Task: estimate the r2SCAN+rVV10 with HSE06 band edges result for P6/mmm AlB2(10-12) on P42/mnm SnO2(110), fit 2 (remark: this method failed a lab check: a barrier's change between two metals on one substrate).
Answer: Ec − EF at the interface -0.705 eV and EF − Ev at the interface 3.56 eV